Calculated properties

Cu$_2$MgGeTe$_4$ (I$\bar{4}$2m) was studied in r2SCAN's bands fitted to HSE06's (with spin-orbit coupling), where its band-gap energy of the bands employed, from HSE06 with spin-orbit coupling (SOC) equals 0.71 eV. Within r2SCAN's bands fitted to HSE06's (with spin-orbit coupling), AuAlTe$_2$ (Ibam) (temperature: 900, bands: hse06, carriers: electrons, doping: 19) is found to have a band-gap energy of the bands employed, from HSE06 with spin-orbit coupling (SOC) of 1.36 eV.